{"formula": "Na4TaSb3O12", "sg": "P-1", "xc": "PBE", "energy of mixing from NaTaO3 and NaSbO3 in the Pnma structure [meV/atom]": -5.600}